monoclinic P2SiZn [C2] was studied in PBEsol, where its volume equals 18.7 Å³ per atom.

Nb3VN5 [Cm] was studied in r2SCAN, where its volume equals 10.8 Å³ per atom.

Within HSE06, monoclinic Ag2CdGeS2Te2 [C2] is found to have a volume of 27.7 Å³ per atom.

orthorhombic Al2Ba3Ge2 [Immm] was studied in PBEsol, where its volume equals 31.0 Å³ per atom.

tetragonal NbPd12TaZn2 [I4/mmm] was studied in SOGGA, where its volume equals 14.4 Å³ per atom.

MgScAu2Si2 [P-6m2] was studied in PBEsol, where its volume equals 17.2 Å³ per atom.

TaRh [P2/m] was studied in r2SCAN, where its volume equals 15.7 Å³ per atom.

rhombohedral Cd2Se5Zn3 [R3m] was studied in PBEsol, where its volume equals 24.6 Å³ per atom.

Within HSE06, trigonal AlB3In2P3Sb3 [P31m] is found to have a volume of 20.8 Å³ per atom.

Within r2SCAN, monoclinic Au6In2Pd [C2/m] is found to have a volume of 17.9 Å³ per atom.

Within r2SCAN, tetragonal Pt4Rh [I4/m] is found to have a volume of 15.0 Å³ per atom.

Zr3Se2 [Fmmm] was studied in PET-MAD-S 1.6 (machine-learned potential), where its volume equals 22.1 Å³ per atom.

Within MACE-MPA-0 (machine-learned potential), orthorhombic Co5MoTi6 [Immm] is found to have a volume of 13.6 Å³ per atom.

monoclinic Cu2GeSeTe3Zn [Cm] was studied in r2SCAN, where its volume equals 25.8 Å³ per atom.

monoclinic NbNiO4 [C2/m] was studied in PBEsol, where its volume equals 11.9 Å³ per atom.

Within LDA, tetragonal CaCuSbSr [I-4m2] is found to have a volume of 25.6 Å³ per atom.

Within r2SCAN, monoclinic Ba2O10Ru3 [C2/m] is found to have a volume of 14.1 Å³ per atom.

Within PBEsol, trigonal AlAsBaO8P [P3m1] is found to have a volume of 14.1 Å³ per atom.

monoclinic CaCu3O6Sr2 [C2/m] was studied in PBEsol, where its volume equals 12.5 Å³ per atom.

monoclinic AlCaLaS4 [P21/m] was studied in SevenNet-l3i5 (machine-learned potential), where its volume equals 23.8 Å³ per atom.

Cs2AgAuCl5F [Fmm2] was studied in r2SCAN, where its volume equals 28.2 Å³ per atom.

Within PET-MAD-S 1.6 (machine-learned potential), YSc3Al2N6 [Pm] is found to have a volume of 11.6 Å³ per atom.

Within r2SCAN, Ca2RhF8 [C2/m] is found to have a volume of 13.4 Å³ per atom.

Within PET-OMAD-S (machine-learned potential), orthorhombic Bi2GaHf4Zr2 [Amm2] is found to have a volume of 21.7 Å³ per atom.